DFT results

MgZnTe2 (space group P-4m2), Li on Mg's site, in the growth that favours it most by r2SCAN+rVV10 with HSE06 band edges (remark: further charges may be stable) => E_form (EF at midgap) 0.07 eV